First-principles data

harmonic transition-state theory on r2SCAN+rVV10//rev-vdW-DF2 run on reaction Ru(CH2CHCHCH2)(PhEt)* → Ru(CH2CHCHCH2)* + PhEt* on Ru(10-15) precovered with 1.2 PhEt per nm², 1.69 nm² cell, PhEt: ethylbenzene (remark: the same calculation in rev-vdW-DF2 missed its lab check on clean surfaces' barriers; an adsorbate's ring lies on the surface, and has nearly left its metal; the barrier may be too high, as the path starts above the reactants' lowest state; the saddle has no imaginary mode on a rigid slab; may be too fast, as any rise to the separated fragments isn't counted) finished: log10 of the forward rate constant in s⁻¹ (200 °C) = 0.5, log10 of the forward rate constant in s⁻¹ (300 °C) = 2.6, log10 of the forward rate constant in s⁻¹ (400 °C) = 4.1
ωB97M-V/SMD//B3LYP-D4 run on the aqueous cleavage of the Ge-Ge bond of Ge(GeH3)(OH)2-GeH3 (a cluster model of germanium) by HF, 4 further explicit waters, etchant at 1 mol/L, associative path (remark: this method missed its lab check) finished: electronic energy of the reactant complex relative to the separated reactants = -49.2 kJ/mol, electronic energy of the first transition state relative to the separated reactants (Ge-F forms and 2 H transfers) = -12.7 kJ/mol, electronic energy of the first intermediate relative to the separated reactants (adduct) = -19.5 kJ/mol, electronic energy of the second transition state relative to the separated reactants (Ge-Ge breaks) = 57.8 kJ/mol, electronic energy of the second intermediate relative to the separated reactants (with the bond broken and a new group on the center) = 56.9 kJ/mol, electronic energy of the third transition state relative to the separated reactants (H transfer) = 66.0 kJ/mol
CCSD(T) with a fixed core hole on r2SCAN+rVV10 geometries run on gaseous 2,3-dimethyl-1,3-butadiene (dmbd), C atom (bonded to 2 H and C; one of 2 alike), isolated molecule finished: core-level C 1s binding-energy shift (relative to C bonded to 4 H in gaseous CH4) = -1.01 eV
HSE run on an As dangling bond (backed by one Al, one Ga and one In) with added OH near the interface of Al2O3 on As-terminated In0.5Ga0.5As(001), 1.1 Å into the In0.5Ga0.5As from interface 1, the upper As-terminated (001) face of In0.5Ga0.5As against Al2O3 (remark: one site in one model; the site was built around H, so may be tight; a lower structure may be missing; the passivant doesn't stay bonded at the defect; the defect moves or rebonds away from this site; not checked against measurements) finished: passivation reaction energy (negative if exothermic) exchanging atoms with O2 molecules and H2 molecules (Fermi level at mid-gap of In0.5Ga0.5As) = -3.38 eV, passivation reaction energy (negative if exothermic) from H2O, releasing 1/2 H2 (Fermi level at mid-gap of In0.5Ga0.5As) = -0.76 eV
RPBE-D3//r2SCAN+rVV10 run on Zr(NEtMe)4 adsorbed on α-cristobalite SiO2(101) with 4.9 F per nm², coverage 0.61 per nm², intact (remark: not checked against measurements) finished: adsorption energy (negative if bound) = -0.68 eV
PBE0-D3(BJ) on r2SCAN+rVV10 geometries run on InGaZnO4 with an amorphous structure, reaction Zn-O + HBr → Zn-Br + H-O of one molecule with one Zn-O bond, at one 2.01 Å bond picked as typical, with the attacked Zn bonded to 4 O, and the leaving O to 2 Zn and 2 In at angles of 107°, 118° and 127° to the bond (remark: a learned potential made the glass; the molecule falls apart with no barrier) finished: computed gap of the cell at Γ (in the product) = 3.18 eV
r2SCAN-D4/SMD//B3LYP-D4 run on reaction in which H2SO5 oxidizes the Si-Si bond of the silicon model cluster SiH2F-SiH3 in water, 3 further explicit waters, etchant at 1 mol/L, its parts already together, an alternative to the lowest path found, one-step oxidation (remark: this method missed its lab check) finished: Gibbs energy barrier at 25 °C (largest rise from the reactants or any minimum reached first) = 50.4 kJ/mol
GGA-PBEsol run on N dopant at the fcc-Cu Σ17[001](410) STGB, one solute atom per 0.79 nm² (remark: only its sign in r2SCAN was checked against measurements) finished: Rice-Wang change in the work of separation per solute atom (negative if embrittling) (solute at its most stable site on either fracture surface) = -0.51 eV
HSE run on Si (silicon), (Cl_i–Se_Si) defect complex, charge 0, spin 1/2, about Cs symmetry, nucleus: Se with 3 Si at 2.41 to 2.47 Å and 1 Cl at 2.69 Å, part of the defect, 2.46 Å from the atom with the most spin (remark: probably depends on the cell's size; sensitive to the k-mesh) finished: net spin on the atom (in its Voronoi cell) = 0.035 electrons, net s spin on the atom (in its PAW sphere) = 0.013 electrons, net p spin on the atom (in its PAW sphere) = 0.015 electrons, net d spin on the atom (in its PAW sphere) = 0.001 electrons
r2SCAN on r2SCAN+rVV10 geometries run on hydroxylated monoclinic HfO2(-111), with 2.3 terminal OH and 2.3 bridging OH per nm², C atom (in C8H10O2Ru; bonded to 3 H and C; one of 2 alike) of the adsorbed product of the step Ru(dmbd)(CO)3 → Ru(dmbd)(CO)2* + CO (dmbd = 2,3-dimethylbutadiene), coverage 0.76 per nm² (remark: the product may have lower forms) finished: Bader charge of C (ground state) = 0.00 e, Bader charge of C (with the core hole, counting its charge) = -1.13 e, adsorbate's gain of Bader electrons with the core hole (which overstates the charge transfer) = 0.08, range of the initial-state C 1s shifts over the like atoms (highest less lowest) = 0.13 eV
LAK on r2SCAN geometries run on a-GaZnO (Ga:Zn = 2:1), O atom (bonded to 2 Ga and 1 Zn at 1.81 to 2.00 Å), defect-free, quenched sample 7 (remark: such values missed their lab check; a learned potential made the glass) finished: quadrupole coupling C_Q of ¹⁷O = 5.28 MHz
rev-vdW-DF2 run on CH3C overlayer on Ir(100), 1.19 nm² cell finished: work function (0.8 per nm²) = 5.44 eV, mean Bader charge per adsorbate (0.8 per nm²) = -0.32 e, work function (3.4 per nm²) = 4.63 eV, mean Bader charge per adsorbate (3.4 per nm²) = -0.36 e, work function (5.0 per nm²) = 4.30 eV, mean Bader charge per adsorbate (5.0 per nm²) = -0.37 e
r2SCAN+rVV10 run on B4 Al0.67Sc0.33N with 4.17% As occupancy of the anion site, stress-free, one quasi-random Al32Sc16N46As2 cell, lowest unconstrained path found for polarization reversal in 48 formula units (remark: not checked against measurements) finished: switching barrier = 63.2 meV per formula unit
r2SCAN+rVV10 run on a single Bi adatom on bare RuO2(110), unreacted with the surface (remark: this method missed its lab check; the slab's magnetism may be an artefact) finished: binding energy against the free atom (positive if bound) = 2.45 eV
r2SCAN on HSE06 geometries run on α-aluminum oxide (space group R-3c, No. 167), (H_i–Hf_Al) defect complex, charge +1, spin 1/2, about C1 symmetry, nucleus: O with 3 Al at 1.85 to 2.00 Å and 1 Hf at 1.99 Å, 2.33 Å from the atom with the most spin (remark: this charge is never the stable one; in a test radical the isotropic part was over 25% off the all-electron value) finished: isotropic ¹⁷O hyperfine coupling a = -5.14 MHz, axial ¹⁷O hyperfine coupling b (A∥ = a + 2b) = -4.24 MHz
ωB97M-V/C-PCM//B3LYP-D4 run on Si-Si bond cleavage in Si(SiH3)F2-SiH3 (a cluster model of silicon) by HF2⁻ in aqueous solution, 4 further explicit waters, etchant at 1 mol/L, associative path (remark: this method missed its lab check) finished: Gibbs energy of the reactant complex relative to the separated reactants (25 °C) = 19.6 kJ/mol, Gibbs energy of the first intermediate relative to the separated reactants (adduct, 25 °C) = -1.5 kJ/mol, Gibbs energy of the second transition state relative to the separated reactants (Si-F forms and H transfer, 25 °C) = 29.1 kJ/mol, Gibbs energy of the second intermediate relative to the separated reactants (adduct, 25 °C) = 22.0 kJ/mol, Gibbs energy of the third transition state relative to the separated reactants (Si-Si breaks, 25 °C) = 58.4 kJ/mol, Gibbs energy of the third intermediate relative to the separated reactants (with the bond broken and a new group on the center, 25 °C) = 29.3 kJ/mol